[RPBE] Al2Y in Fd-3m, No. 227, vacancy-mediated Y self-diffusion jump, 3.4 Å jump with fractional vector -0.25, 0.25, 0.25 (remark: not checked against measurements): migration barrier = 0.58 eV
[r2SCAN-D4//ωB97X-D3(BJ)] AsOI + O⁻ channel of DEA to gaseous AsO2I (remark: not checked against measurements): Eth (thermochemical, 0 K) = 1.63 eV
[transition-state theory on optB88-vdW//r2SCAN+rVV10] non-crystalline SiO2 with 4.1 surface OH groups per square nanometer, reaction [C2H3O2]* + Ru(acac)2(CO)2 → [C2H3O2]Ru(acac)2(CO)* + CO (Ru(acac)2(CO)2 = bis(acetylacetonato)dicarbonylruthenium) at a full inhibitor layer of acetic acid (bound by AcOH + OH* → C2H3O2* + H2O; 3.4 per nm²), less one molecule per cell,, 1.45 nm² cell, gas at 10 Pa (remark: not checked against measurements; an unconfirmed saddle; one patch of a glass that a learned potential made; the slab has a lower form; with estimated vibrations): log10(k/s⁻¹) from the adsorbed state at 250 °C = -13.0
[LAK on r2SCAN geometries] amorphous In-Ga-Zn-O (In:Ga:Zn = 5:1:6), Ga atom (neighbours O at 1.82, 1.90, 1.94 and 1.96 Å; H at 1.78 Å; nearest metal Zn at 3.11 Å; 1.78 Å from the defect) at interstitial H (charge 0; as H on metal; nearest metals Ga at 1.8 Å, Zn at 2.6 Å, Zn at 2.7 Å, Ga at 2.7 Å and In at 3.1 Å) (remark: a learned potential made the glass; this form is never the stable one in HSE06): s-like net spin within the atom's PAW radius = -0.008 electrons, p-orbital spin population in the atom's PAW sphere = -0.001 electrons, l = 2 spin population in the atom's PAW augmentation sphere = 0.021 electrons
[r2SCAN+rVV10] N-covered Al(110) at a coverage of 8.9 N atoms/nm², starting from the clean surface, 0.90 nm² cell (remark: a rebuilt layer, which a real surface needn't reach): average Bader atomic charge before the modification, for lifted surface Al bonded to 2 of the added N = 0.07 e, mean net Bader charge after modification, lifted surface Al atoms bonded to 2 added N atoms = 1.76 e, avg. d(Al–Al) of intact backbonds before modification (lifted surface Al bound to 2 added N) = 2.812 Å, ⟨d_Al–Al⟩ of intact back bonds on the modified surface (lifted surface Al bearing 2 added N) = 2.927 Å
[LDA] Pca2_1 HfO2:(Al,Ti) with 12.5% Al and 6.25% Ti on the cation sublattice and 3.12% charge-compensating V_O on the O sublattice, stress-free, one quasi-random Hf26Al4Ti2O62 cell, uniform polarization reversal with oxygen crossing the cation planes, through Pbcm (remark: not checked against measurements; the polar phase is strongly distorted): ferroelectric switching barrier = 156.4 meV per formula unit, energy of the switched state relative to the initial state, with the dopant sites unchanged = 38.1 meV per formula unit, half of the polarisation reversal 2P_s along the c-axis = 81.3 μC cm⁻²
[scalar-relativistic Hartree-Fock] pair of neutral Nb and La atoms in vacuum, lowest electronic state found, spin-unrestricted (remark: unlike r2SCAN's): number of unpaired electrons (nα − nβ) at r = 2.2 Å = 4
[r2SCAN] amorphous In-Ga mixed oxide with a molar In-to-Ga ratio of 3:1, Ga atom (bonded to 4 O; 3.65 Å from the defect) at interstitial H (charge -1; as H on metal; nearest metals In at 1.8 Å, In at 2.0 Å, Ga at 2.4 Å, In at 2.9 Å and In at 3.5 Å) (remark: not checked against measurements; a learned potential made the glass; usually not the lowest form at this charge; includes a lasting rearrangement of the glass; without the cell's charged background, about 0.2 eV higher per unit of positive charge; with the core hole its sign may differ): initial-state Ga 1s core-level binding energy shift relative to the Ga average in the defect-free film = 0.16 eV, initial-state ΔBE(Ga 1s) vs. the same atom without the defect = -0.10 eV
[transition-state theory on r2SCAN+rVV10 (no better than guessing on published processes)] clean Pt(111) compared with amorphous SiO2 with an OH density of 4.1 nm⁻², initial uptake of MoCl5 after the inhibitor 3-hexyne (100 Pa; a layer with a one-molecule gap in each cell wherever it stays), precursor at 10 Pa (remark: this method missed its lab check on sticking probabilities; first steps on ideal surfaces, not a film's selectivity; one patch of a glass that a learned potential made; the slab has a lower form; this approach missed its lab check on selectivity; uptake on Pt(111) is rough; uptake on SiO2 may be too low): log10 of the Pt(111)/SiO2 uptake rate ratio at 250 °C = 1.0
[optB88-vdW//rev-vdW-DF2] CCCCC(ads) → CCC(ads) + C2(ads) on Rh(211) (remark: not checked against measurements): reaction energy with each species adsorbed separately = -0.69 eV
[r2SCAN+rVV10 on rescaled rev-vdW-DF2 geometries] substitutional Si at a site 2.1 Å below the Ru(0001) surface (remark: the same calculation in rev-vdW-DF2 missed its lab check on pure metals): substitution energy E_sub (Si on the Ru site, elemental solid reference states) = -0.72 eV, solute segregation energy (zero at the corresponding site 4.2 Å deep, negative where this site is more stable) = -0.37 eV
[rev-vdW-DF2 on r2SCAN+rVV10 geometries] amorphous LaAlO3, reaction La-O + HF → La-F + H-O of one molecule with one La-O bond, at one 2.53 Å bond picked for a low transition state, with the attacked La bonded to 6 O, and the leaving O to 1 Al and 3 La at angles of 96°, 98° and 174° to the bond (remark: the same calculation in r2SCAN+rVV10 missed its lab check on reaction energies; a learned potential made the glass; other bonds change too; the search is unsure in glasses with a metal; the molecule falls apart with no barrier; the attacked bond doesn't fully break): ΔrE relative to the infinitely separated molecule and glass, negative if exoergic = -1.80 eV
[ωB97M-V/SMD//B3LYP-D4] second transition state in the aqueous cleavage of the Si-Si bond of Si(SiH3)F2-SiH3 (a cluster model of silicon) by HO2⁻ (keeping its O-O bond), 3 further explicit waters, etchant at 1 mol/L, associative path; at this point: Si-O forms, Si-Si breaks and H transfer: Wiberg bond order (WBO) of the silicon–silicon bond to the leaving group = 0.10, central Si atomic charge (IAO) = 1.56 e, charge of the departing Si atom in the intrinsic atomic orbital basis = -0.02 e, Wiberg bond order (WBO) of the forming silicon–oxygen bond = 0.03
[RPBE//rev-vdW-DF2] adsorbed CH3CHCH on Al/Co-terminated CoAl(110) (remark: the same calculation in rev-vdW-DF2 missed its lab check): formation energy referenced to gas-phase CH4 and H2 = 2.98 eV
[RPBE//r2SCAN+rVV10] H-passivated Si(111), reaction H* + H* → H2(g) (recombinative desorption) at two neighbouring top atoms (Ge-H and Ge-H), 1.15 nm² cell (remark: not checked against measurements): overall reaction energy, products separated = 1.49 eV, reaction energy to the adsorbed products, before desorption = 1.53 eV, energy needed to release the adsorbed product into the gas phase = -0.04 eV
[ωB97M-V//ωB97X-D3(BJ)] Cl atom loss from gas-phase SiOCl2⁻ to give SiOCl⁻ (remark: not checked against measurements): D(0 K) = 2.88 eV